GaN, Ti(i) defect, charge +1, spin 3/2, about C3v symmetry, nucleus: Ga with 4 N at 1.94 to 1.95 Å, 5.63 Å from the atom with the most spin, mean of 3 alike
functional: DD-PBE0 on HSE06 geometries
remark: the ground state is unsure
⁶⁹Ga quadrupole coupling constant: 2.35 MHz
Voronoi spin population of the atom: 0.001 electrons

β-Ga2O3, O(i)-Al(Ga) associate, charge -1, spin 1/2, on the Ga site with 6 O at a mean 2.00 Å, about C1 symmetry, nucleus: Ga with 5 O at 1.87 to 2.00 Å, 2.0 Å from the atom with the most spin
functional: HSE06 hybrid DFT
remark: this charge is never the stable one
⁶⁹Ga quadrupole coupling constant: -17.5 MHz
η: 0.84
Voronoi spin population of the atom: -0.009 electrons
site-projected net spin of s character (PAW sphere): -0.005 electrons
integrated p spin density inside the atomic PAW sphere: -0.007 electrons